DFT-PBE gives a neutral vacancy on the O sublattice (site 6 of 6) in Zn5MgO6 [Cm] (36-atom cell, chemical potentials of the pure elements) a formation enthalpy of 4.13 eV.
DFT-PBE gives a neutral vacancy on the Ru sublattice in rutile-type ruthenium dioxide (supercell of 24 atoms, under ruthenium-rich conditions) a formation enthalpy of 2.55 eV.